Simulation summary

1. electron-impact cracking of Bi(OH)2 gas to Bi(OH)⁺ + OH + 2e⁻: CCSD(T)//ωB97X-D3(BJ) (remark: not checked against measurements) 0 K thermochemical limit for the reaction 10.49 eV
2. the gas-phase dissociative ionization e⁻ + BiMe → Bi⁺ + CH3 + 2 e⁻: r2SCAN-D4//ωB97X-D3(BJ) (remark: not checked against measurements; an atom's spin-orbit lowering may be too small) 0 K thermochemical limit for the reaction 9.14 eV